At the r²SCAN+D3(BJ)-ATM level, Se substituting for Te (site 7 of 8) in NbWMo2Te8 in Pm (1 in 32) shows a density of states within about 0.4 eV of the Fermi level of 0.331 states/eV per atom.